Task: estimate the DFT-r2SCAN result for BaSr5O6 [C2/m].
Answer: E_f -2.92 eV per atom

Q: What does DFT-HSE06 give for Cs4B6Sb11 [C2/m]?
A: The E_f is -0.19 eV per atom.